DFT results

Calculations on an O atom (neighbours In at 2.03 Å (which has 4 O), In at 2.08 Å (4 O), In at 2.16 Å (6 O); 3.47 Å from the defect) at an O vacancy (charge +1; the missing O was bonded to 3 In and 1 Ga; nearest metals Ga at 1.7 Å, In at 2.2 Å, In at 2.5 Å, In at 2.9 Å and In at 3.4 Å) in amorphous oxide with a metal composition of In:Ga:Zn = 3:1:1 with HSE06 on r2SCAN geometries (remark: not checked against measurements; a learned potential made the glass; this form is never the stable one in HSE06) yield an A_iso(¹⁷O) of -53.4 MHz, a ¹⁷O hyperfine principal value (smallest in magnitude) of -41.1 MHz, a principal ¹⁷O HFCC (middle in magnitude) of -41.5 MHz and a principal ¹⁷O HFCC (largest in magnitude) of -77.6 MHz.
Calculations on the elementary step WOF* + * → WO* + F* on W(110) with harmonic transition-state theory on r2SCAN+rVV10//rev-vdW-DF2 (remark: the same calculation in rev-vdW-DF2 missed its lab check on barriers) yield a log₁₀ of the forward rate constant k_f (s⁻¹) at 200 °C of -1.4, a log₁₀ of the forward rate constant k_f (s⁻¹) at 300 °C of 1.0, a log₁₀ of the forward rate constant k_f (s⁻¹) at 400 °C of 2.7 and a base-10 logarithm of the per-site reverse rate constant in s⁻¹ at 300 °C and unit coverages of 10.6.
With r2SCAN + Landauer transport, we obtain for B at the Σ3 (110) twist grain boundary in bcc Mo (interstitial, 2.37 solute atoms per nm²) (remark: this method missed its lab check on pure metals' clean boundaries; may not be converged) a RA_doped − RA_clean of 0.065 fΩ m², a resistance-area product of 0.825 fΩ m², a mean probability of electron backscattering at the interface of 48.8 % and a conductance per area from the Landauer formula of 0.5919 ×10¹⁵ S/m².
With transition-state theory on RPBE with r2SCAN+rVV10's prefactor, we obtain for a single Cu adatom on Cu(100) with Si in a quarter of its top layer (remark: not checked against measurements; the added element's arrangement is assumed) a jump rate per path along the easiest diffusion direction at 25 °C of 1.1 s⁻¹, a jump rate per path along the easiest diffusion direction at 100 °C of 380 s⁻¹, a jump rate per path along the easiest diffusion direction at 250 °C of 290000 s⁻¹ and a jump rate per path along the easiest diffusion direction at 400 °C of 1.2e+07 s⁻¹.
Calculations on a 4-atom Al cluster on Ru(0001) (unreacted with the surface) with RPBE (remark: the same calculation in r2SCAN+rVV10 missed its lab check; a larger cell may hold a lower, longer shape) yield an energy of the heaped or upright form less the flat-lying form of 1.33 eV.
With HISS, we obtain for Hf-site Hg (Hg_Hf) in monoclinic hafnium dioxide [P2₁/c] (total magnetization (μB): 1 for q = -3, 0 for q = -4, metastable minimum for q = -3) (remark: one charge is never the lowest (negative U); it has rearranged away from the named sites) a mass-weighted displacement ΔQ between charge states -3 and -4 of 6.73 amu^½ Å and a peak atomic displacement for the -3/-4 charge-state pair of 0.40 Å.
With ωB97M(2)//PBE0-D3(BJ), we obtain for the gas-phase reaction InMe2(NHiPr) → InMe2(NH2) + propene (remark: not checked against measurements) a ΔH‡ (298 K), one step of 274.7 kJ/mol.
With RPBE//rev-vdW-DF2, we obtain for an adlayer of NH3 on Al/Ir-terminated IrAl(110) (1.02 nm² cell) (remark: not checked against measurements; at best metastable in rev-vdW-DF2) an integral adsorption energy per adsorbate at 7.8 nm⁻² (negative if bound) of 0.14 eV.
Calculations on NH₃ on bare, buckled-dimer Si₀.₅Ge₀.₅(100) with p(2×2) periodicity (0.82 intact molecules per nm²) with RPA+rSE@PBEsol//r2SCAN+rVV10 (remark: this method missed its lab check; one random arrangement of the alloy) yield an energy of adsorption, negative when adsorption is favorable of -1.51 eV.
Calculations on the band of the Hf-N stretch of NH bonded to Hf and Si (mixed with the skeletal bend at Si bonded to N and three Si; one mode per cell) at the reacting site after the step N-H* + HfCl4 → N-HfCl3* + HCl on fully passivated Si(100)-2×1 with one NH₂ on each dimer atom along one side of the row and one H on each along the other (1.2 nm² surface cell) with DFT-PBEsol (remark: the product may have lower forms) yield a harmonic vibrational frequency of 582 cm⁻¹.
With r2SCAN+rVV10, we obtain for wurtzite AlN alloyed with Lu at 25% of the cation sites (fully relaxed, single Al₃₆Lu₁₂N₄₈ SQS, single domain) (remark: this method missed its lab check) a d33 of 12.5 pm/V, a d31 of -5.1 pm/V, a d15 of -3.3 pm/V and an effective thin-film piezoelectric constant d33,f, clamped in plane, along c of 7.67 pm/V.
Calculations on the reaction N-[C3H7Cl2Si]* + MoO2Cl2 → N-MoOCl2(O[C3H7Cl2Si])* at a full inhibitor layer of trichloro(propyl)silane (bound by Si(nPr)Cl3 + H* → SiC3H7Cl2* + HCl; 2.6 per nm²), less one molecule per cell, on amorphous Si₃N₄ film surface with NH₂ and NH site densities of 4.3 and 4.3 nm⁻², respectively (1.16 nm² periodic slab, gas held at 10 Pa) with transition-state theory on HSE06-D3(BJ)//r2SCAN+rVV10 (remark: not checked against measurements; an unconfirmed saddle; its edge-sharing tetrahedra may be unusually reactive; one patch of a glass that a learned potential made; the slab has a lower form; with estimated vibrations) yield a lg(k/s⁻¹) for the reaction starting from the adsorbed state, 400 °C of -2.5.
With DFT-r2SCAN, we obtain for one additional O atom incorporated in an amorphous W₂N matrix (in one cell, at the highest saddle of the easiest endless path, with nearby atoms W 1.92, W 1.94, W 2.19, W 2.23 Å away) (remark: a learned potential made the glass; no mode is imaginary here, as the unstable one also moves the host) an O vibrational frequency (frozen host, lowest of three modes) of 220 cm⁻¹, a median of the three oxygen vibration frequencies in the frozen-host approximation of 398 cm⁻¹ and an ω_max of the three O vibrational modes in the frozen-host approximation of 805 cm⁻¹.
With B3LYP-D4/C-PCM, we obtain for the first transition state in the aqueous cleavage of the Si-Si bond of Si(OSiH3)(SiH3)2-SiH3 (a cluster model of silicon under its native oxide) by HF2⁻ (3 further explicit waters, etchant at 1 mol/L, direct path with no adduct; at this point: Si-F forms, Si-Si breaks and H transfer) a distance between the central Si and the leaving Si of 3.025 Å, an imaginary frequency magnitude of 104 cm⁻¹, a Si-F distance (forming bond) of 1.669 Å and an angle between the incoming and leaving groups at the reaction center of 75 deg.
With r2SCAN with a full core hole, we obtain for an O atom (neighbours Ga at 1.80 Å (which has 4 O), Zn at 1.86 Å (4 O), Zn at 1.94 Å (4 O); 2.52 Å from the defect) at an O vacancy (charge +2; the missing O was bonded to 1 In, 1 Ga and 1 Zn; nearest metals In at 1.7 Å, Zn at 2.1 Å, Zn at 3.0 Å, Ga at 3.1 Å and Ga at 3.4 Å) in amorphous InGaZnO4 (1 eV broadening, energy scale calibrated to ZnO's measured peak) (remark: not checked against measurements; a learned potential made the glass; includes a lasting rearrangement of the glass) a maximum cross-section σ_max of the 1st of 4 O K-edge absorption peaks of 1.13 Mb, a maximum cross-section σ_max of O K-edge absorption peak 2 of 4 of 1.18 Mb, an O K-edge absorption cross section at the 3rd of 4 peaks of 0.50 Mb and a maximum cross-section of the 4th of 4 peaks in the O K-edge absorption spectrum of 0.37 Mb.
With harmonic transition-state theory on optB88-vdW//rev-vdW-DF2, we obtain for surface decomposition of CH₃NCH₂* to CH₃NCH* + H* on the Si termination of Mo₃Si(110) (remark: the same calculation in rev-vdW-DF2 missed its lab check on barriers) a log₁₀ of the forward rate constant k_f (s⁻¹) at 200 °C of 6.6, a log₁₀ of the forward rate constant k_f (s⁻¹) at 300 °C of 7.9, a log₁₀ of the forward rate constant k_f (s⁻¹) at 400 °C of 8.8, a base-10 logarithm of the per-site reverse rate constant in s⁻¹ at 300 °C and unit coverages of 10.8 and a base-10 logarithm of the reactive sticking coefficient at 300 °C of 0.0.